Calculated properties

## Al2Zn4Ag3 (space group C2/m, No. 12), neutral missing Ag atom (next to 2 Ag, 4 Al and 6 Zn), 36-atom simulation cell, with respect to the elemental phases
PBEsol results
ΔEf: 0.71 eV

## hexagonal TaB2, Ti incorporated on the Ta sublattice, on 1 of 8 sublattice sites
HSE06 results
remark: doubtful: it includes the strain energy of another functional's geometry
substitution energy E_sub: -1.57 eV

## Ru6NbTa2Ti3 (space group I4mm, No. 107), neutral Ta antisite on the Ti site (site 2 of 3), calculated in a cell of 24 atoms
r2SCAN results
mean outward relaxation of the nearest neighbours around the defect: 0.022 Å
displacement d_max of the most displaced host atom: 0.025 Å

## Al2Cs2P2O9 (space group P-1, No. 2), neutral missing Al atom, 45-atom simulation cell, with respect to the elemental phases
BLYP results
remark: doubtful: it includes the strain energy of another functional's geometry
ΔEf: 12.90 eV

## Pt3TaCa2Si4 (space group C222, No. 21), Au incorporated on the Pt sublattice (4-fold site), on 1 of 9 sublattice sites
PBEsol results
substitution energy E_sub: 0.96 eV

## FeAg2GeSe4 (space group Pm, No. 6)
LDA results
highest spin magnetic moment among all atomic sites: 3.286 μB

## Pt4Th3 (space group R-3, No. 148)
PBEsol results
bulk modulus B: 143 GPa

## ordered Ba0.5Sr0.5Te (space group R3m, No. 160), Sb incorporated on the Te sublattice (site 2 of 2), on 1 of 14 sublattice sites
r2SCAN results
remark: doubtful: two programs disagree under PBEsol
highest spin magnetic moment among all atomic sites: 0.535 μB

## Sc6RuP2 (space group P31m)
r2SCAN+D3(BJ)-ATM results
density of states N(E) averaged over approximately EF ± 0.4 eV: 0.958 states/eV per atom

## CrKS2 (space group P-3m1, No. 164)
HSE12 results
highest spin magnetic moment among all atomic sites: 3.109 μB
measured: CrKS2 (R-3m): ordered moment 3.04 μB (for Cr, powder neutron diffraction)

## ordered Mo0.375W0.625N (space group C2/m, No. 12)
vdW-DF-cx results
remark: doubtful: it includes the strain energy of another functional's geometry
enthalpy of mixing ΔH_mix from the P63/mmc end members MoN and WN: 0.558 meV/atom

## Lu5SbTeO12 (space group P1)
r2SCAN+rVV10 results
remark: doubtful: it includes the strain energy of another functional's geometry
formation energy: -3.11 eV/atom

## (110)-oriented GaPt2Zr2Sb surface (space group I-42d, No. 122), 8.8 Å thin film
HSE06 results
remark: doubtful: it includes the strain energy of another functional's geometry
γ_surf: 1.87 J/m2

## ordered AlZrTe0.75Se0.25 (space group I4mm, No. 107)
SCAN+rVV10 results
remark: doubtful: it includes the strain energy of another functional's geometry
enthalpy of mixing ΔH_mix from the P4/nmm end members AlZrTe and AlZrSe: 11.07 meV/atom

## Tl3FeCl5 (space group Fmmm), neutral Tl vacancy (14-fold site), 36-atom cell
LDA results
total magnetic moment per cell: 17 μB
highest spin magnetic moment among all atomic sites: 3.427 μB

## (110)-oriented PdFe2Ti3 surface (space group P4/mmm, No. 123), 4.1 Å thin film
HSE06 results
WF: 4.18 eV

## Al2CuCo2 (space group I4/mmm, No. 139), neutral missing Cu atom, 25-atom simulation cell, with respect to the elemental phases
TM results
remark: doubtful: it includes the strain energy of another functional's geometry
ΔEf: 0.68 eV

## (110)-oriented CuNiRu2 surface (space group P4/mmm, No. 123), 5.4 Å thin film
r2SCAN results
average distance from each atom to its closest neighbor: 2.506 Å
z_max − z_min of the slab's atomic positions: 3.517 Å
shortest interatomic distance d_min: 2.490 Å

## ordered W0.5Mo0.5SSe, Br incorporated on the Se sublattice (next to 2 Mo and 1 W) in a sheet, on 1 of 12 sublattice sites
LDA results
calculated max. energy gap near EF: 1.247 eV
calculated gap between the highest occupied and lowest unoccupied levels: 0.000 eV

## NiRh3Mg4 (space group R-3m, No. 166), neutral missing Mg atom (next to 3 Ni and 5 Rh), calculated in a cell of 32 atoms
HSE06 results
density of states N(E) averaged over approximately EF ± 0.4 eV: 0.402 states/eV per atom

## SnIrBaGe (space group P4/nmm, No. 129), Rh incorporated on the Ir sublattice, on 1 of 8 sublattice sites
r2SCAN results
density of states N(E) averaged over approximately EF ± 0.4 eV: 0.385 states/eV per atom

## (101)-oriented Cs2TeCl4I2 surface (space group I4/mmm, No. 139), 12.5 Å thin film
HSE06 results
calculated E_gap: 2.76 eV

## Mg3CuAl3Ge2 (space group P-62m)
MS-PBEl results
calculated E_gap: 0.00 eV

## Sn3Ru2Fe (space group Imma, No. 74)
HSE06 results
net magnetization: 0.56 μ_B/atom